- GaAsSiSe in P3m1: SevenNet-l3i5+D3(BJ) (machine-learned potential) c44 12.92 GPa, Poisson's ratio (Voigt–Reuss–Hill average) 0.287
- Mo₄Al in I4/m: HSE06 hybrid DFT (remark: doubtful: it includes the strain energy of another functional's geometry) ΔEf -0.12 eV atom⁻¹